Within HSE06, YZnPO [#166] is found to have a calculated electronic band gap of 2.0 eV. Within G0W0 with spin-orbit coupling, HfSeS [#156] is found to have a calculated electronic band gap of 1.7 eV.